First-principles data

Formula, Symmetry, System, Functional, Remark, Result
SnGe6Si, #82, "arsenic dopant on a germanium site (site 2 of 3), site fraction 1/24", DFT-r2SCAN, doubtful, substitution energy 0.41 eV
SnPo, #216, -, DFT-HSE06, doubtful: it includes the strain energy of another functional's geometry, formation energy 0.10 eV per atom
MoTaO4, #109, "(110) face, 9.7 Å thick film", MS0, doubtful: it includes the strain energy of another functional's geometry, surface energy 1.20 J/m²
Ti2CrZn, P4/mmm, "(110) surface, 10.8 Å film", TM, doubtful: it includes the strain energy of another functional's geometry, surface energy 2.55 J/m²
Pt3TiSe8, #164, "neutral selenium vacancy (site 3 of 4), 36 atoms per supercell", r2SCAN+D3(BJ), -, density of states within about 0.4 eV of the Fermi level 0.289 states/eV per atom
VZnInF6, #149, -, DFT-PBEsol, -, formation energy -2.36 eV per atom
Sn2In5, #12, "(001) face, 7.4 Å thick film", DFT-PBEsol, -, surface energy 0.48 J/m²
Rh3Sc, #221, "(311) face, 4.7 Å thick film", DFT (LDA), -, computed band gap 0.00 eV